{"compound": "monoclinic GaSBr", "space_group": "C2/m, no. 12", "method": "PET-OMat-S+D3(BJ) (machine-learned potential)", "polycrystalline shear modulus in the Voigt-Reuss-Hill approximation [GPa]": 10.59, "Young's modulus (Voigt–Reuss–Hill average) [GPa]": 26.40, "Voigt-Reuss-Hill Poisson ratio ν_VRH": 0.247}
{"compound": "tetragonal Zr2ZnSi", "space_group": "P4/mmm, no. 123", "method": "MACE-MPA-0 (machine-learned potential)", "polycrystalline shear modulus in the Voigt-Reuss-Hill approximation [GPa]": 20.46, "Young's modulus (Voigt–Reuss–Hill average) [GPa]": 57.69, "elastic modulus C11 [GPa]": 125.5, "elastic modulus C12 [GPa]": 92.05, "elastic modulus C13 [GPa]": 91.64, "elastic modulus C33 [GPa]": 170.9}
{"compound": "tetragonal Mg2La4TlGaN2", "space_group": "I4/mmm, no. 139", "method": "PET-OMat-S (machine-learned potential)", "polycrystalline shear modulus in the Voigt-Reuss-Hill approximation [GPa]": 39.36, "Young's modulus (Voigt–Reuss–Hill average) [GPa]": 97.90, "highest phonon frequency at q = 0 for the cell used in the calculation [1/cm]": 373.3, "Voigt-Reuss-Hill Poisson ratio ν_VRH": 0.243, "polycrystalline P-wave velocity [km/s]": 4.261, "vt (polycrystal) [km/s]": 2.481}
{"compound": "NiAs2", "space_group": "C2/c", "method": "r²SCAN", "polycrystalline shear modulus in the Voigt-Reuss-Hill approximation [GPa]": 54.04, "Young's modulus (Voigt–Reuss–Hill average) [GPa]": 134.9, "Voigt-Reuss-Hill Poisson ratio ν_VRH": 0.248, "polycrystalline P-wave velocity [km/s]": 4.965, "vt (polycrystal) [km/s]": 2.874}